Calculated properties

At the PBEsol level, MnIrCoGe (space group F-43m) (pressure: 9 GPa) shows a volume of 12.3 Å³/atom.
According to r2SCAN+D3(BJ), SnGe3S2Se6 (space group Pm) (remark: doubtful: the gap is so narrow that the bands may be crossed or inverted) has a computed band gap of 0.03 eV.
At the OFR2 level, ZrV3 (space group Fm-3m) shows an E_f of 0.21 eV atom⁻¹.
According to MACE-MPA-0 (machine-learned potential), SrMg5Te6 (space group C2/m) has a lowest zone-center optical phonon frequency (negative if imaginary) of 48.56 cm-1.
According to HSE06, Ba2Rh2Zn (space group R-3m) has a lowest zone-center optical phonon frequency (negative if imaginary) of 25.57 cm-1.
According to r2SCAN, silver diphosphide (AgP2) (space group P21/c) (remark: without LO-TO splitting) has a highest optical phonon frequency at Γ of 473 cm-1.
At the PET-OMat-S (machine-learned potential) level, magnesium orthogermanate (Mg2GeO4) (space group Fddd) shows a Debye temperature ΘD from the average sound velocity of 546.4 K.
At the r2SCAN level, CrMo (space group Fd-3m) shows a volumetric mass density of 9.053 g/cm3, a mean nearest-neighbour distance of 2.602 Å, a lattice constant a of 6.010 Å and a mean bond length between the Cr site and its 8 nearest neighbours of 2.602 Å.
According to r2SCAN+SOC, TiMoPtAl3 (space group Amm2) has a volume of 15.0 Å³/atom.
At the r2SCAN level, cerium nickel borocarbide (CeNi2B2C) (space group I4/mmm) shows a computed band gap of 0.00 eV. Experimentally, it has a band gap of 0 eV (LuNi2B2C type, a metal, no gap).
According to r2SCAN, CaScZn4 (space group Pmmm) ((001) biaxial strain, ε∥ = +2%, ε⊥ = 0) (remark: without LO-TO splitting) has a highest optical phonon frequency at Γ of 215 cm-1.
At the r2SCAN level, anhydrous magnesium chloride (MgCl2) (space group P42/mnm) (remark: without LO-TO splitting) shows a highest optical phonon frequency at Γ of 319 cm-1.
At the HSE06 level, Ti6NbMo2Ni3 (space group Cmmm) shows an E_f of -0.18 eV atom⁻¹.
According to HISS, Ir6Zn3ZrAl2 (space group Immm) (+1.5% equibiaxial strain in (100)) has a volume of 14.2 Å³/atom.
According to HSE06, AlB4N5 (space group I-4) (+3% equibiaxial strain in (001)) has a computed smallest direct gap of 6.525 eV.
According to rVV10, CaBi2O4 (space group R-3m) has an E_f of -1.83 eV atom⁻¹.
According to PET-OMAD-S (machine-learned potential), Mg2Zn3S4Se (space group R3m) has a GH of 22.94 GPa, a Hill-averaged Young's modulus of 61.47 GPa, an elastic stiffness constant C11 of 99.82 GPa, an elastic stiffness constant C12 of 50.77 GPa, an elastic stiffness constant C13 of 39.99 GPa and an elastic stiffness constant C33 of 114.6 GPa.
At the r2SCAN+D3(BJ)-ATM level, In4O4I3Br (space group Cm) shows a volume of 23.3 Å³/atom.
According to PBEsol, GaAl5As5Sb (space group P3m1) has a lowest zone-center optical phonon frequency (negative if imaginary) of 39.07 cm-1, a direction-averaged lattice contribution to the thermal conductivity at room temperature of 25.73 W m⁻¹ K⁻¹, a lattice thermal conductivity perpendicular to the c axis at room temperature of 30.81 W m⁻¹ K⁻¹ and a κl,avg (300 K, no isotope scattering) of 25.91 W m⁻¹ K⁻¹.
At the r2SCAN level, ReNiB2 (space group Amm2) shows a lowest zone-center optical phonon frequency (negative if imaginary) of 129.7 cm-1.
At the DD-PBE0+SOC level, KNaBa2Br6 (space group R3) shows a computed smallest direct gap of 7.219 eV.
According to SG4, MgPt6Pd (space group Fm-3m) (remark: without LO-TO splitting) has a highest optical phonon frequency at Γ of 291 cm-1.
According to r2SCAN, Mg2Mn2S3Te (space group Pm) has an electron effective mass of 0.83 m_e.
According to r2SCAN+D3(BJ), Na3LiH4Se4 (space group P1) (remark: doubtful) has a reciprocal of the direction-averaged inverse hole effective mass of 1.181 m_e.
According to r2SCAN+D3(BJ), CsInH4 (space group F-43m) has an E_f of -0.13 eV atom⁻¹.
According to r2SCAN+D3(BJ), La2ScSbTe6 (space group Cm) has a lowest zone-center optical phonon frequency (negative if imaginary) of 36.36 cm-1.
At the PET-OMat-S (machine-learned potential) level, FeCo2Ga (space group Fm-3m) (+0.8% biaxial strain in the (001) plane) shows a lowest zone-center optical phonon frequency (negative if imaginary) of 203.7 cm-1.
According to rev-vdW-DF2, Y3As2Bi (space group P-3m1) has a volume of 26.7 Å³/atom.
According to PET-OMAD-S (machine-learned potential), titanium(IV) oxide (TiO2) (space group Pna21) (ε_[010] = -1%, uniaxial) has a strain energy of 0.235 meV per atom and a stress along the uniaxial loading direction (positive for tension) of -0.308 GPa.
At the PBEsol level, 2H delafossite silver aluminium oxide ((11-20) biaxial strain, ε∥ = +1.5%, ε⊥ = 0) shows a static relative permittivity of 10.9.
According to DD-PBE0+SOC, Sc2B2O4SeS (space group Cm) has a computed band gap of 3.26 eV.
According to PBEsol, MgCo3Al2 (space group P4/mmm) has an elastic stiffness constant C33 of 244.3 GPa, an elastic stiffness constant C44 of 126.8 GPa, an unscreened plasma energy averaged over polarisation directions of 4.228 eV, a ħω_p,ab of 4.410 eV, a Drude ħω_p (c-axis component) of 3.839 eV and a direction-averaged ρλ of 14.13 10⁻¹⁶ Ω m².